Computed values

HSE06 gives NbVFe2Sb2 [No. 115] (remark: doubtful: it includes the strain energy of another functional's geometry) a mixing enthalpy with respect to F-43m NbFeSb and F-43m VFeSb of 14.20 meV/atom.